DFT results

| formula | space group | theory | result |
|---|---|---|---|
| rhombohedral Mg3 O6 Ru1 | #148 | r2SCAN meta-GGA | Mg c-axis RMS displacement at 298 K 0.082 Å; rms vibrational amplitude of magnesium in a direction perpendicular to c at 298 K 0.080 Å; Ru c-axis RMS displacement at 298 K 0.064 Å; rms vibrational amplitude of ruthenium in a direction perpendicular to c at 298 K 0.061 Å; O c-axis RMS displacement at 298 K 0.083 Å; rms vibrational amplitude of oxygen in a direction perpendicular to c at 298 K 0.081 Å |
| triclinic Ag1 Co2 F6 | #2 | r²SCAN+U | rms displacement of F along the a axis at 298 K 0.132 Å; root-mean-square displacement of fluorine atoms along b at 298 K 0.123 Å; F c-axis RMS displacement at 298 K 0.115 Å |
| tetragonal KSrAsO<sub>4</sub>·8H<sub>2</sub>O | #109 | r2SCAN meta-GGA | As c-axis RMS displacement at 298 K 0.101 Å; rms vibrational amplitude of arsenic in a direction perpendicular to c at 298 K 0.093 Å; O c-axis RMS displacement at 298 K 0.152 Å; rms vibrational amplitude of oxygen in a direction perpendicular to c at 298 K 0.133 Å |
| monoclinic Lu1 O4 W1 | #13 | r²SCAN+U | rms displacement of Lu along the a axis at 298 K 0.063 Å; root-mean-square displacement of lutetium atoms along b at 298 K 0.063 Å; Lu c-axis RMS displacement at 298 K 0.061 Å; rms displacement of W along the a axis at 298 K 0.053 Å; root-mean-square displacement of tungsten atoms along b at 298 K 0.056 Å; W c-axis RMS displacement at 298 K 0.056 Å |